| formula | space group | functional | result |
|---|---|---|---|
| TlP₆I | C2 | r²SCAN+rVV10 | average volume per atom 25.5 Å³ per atom |
| BaLa2S4 | Cmcm | HSE06 hybrid DFT | calculated smallest valence-to-conduction band separation at the same k-point 2.57 eV |
| ThHBr | R3̄m | r²SCAN+rVV10 | calculated E_g (freestanding monolayer) 0.00 eV |
| Hf4Os5Si | P4/mmm | r2SCAN meta-GGA | net magnetic moment μ 0.00 μ_B/atom |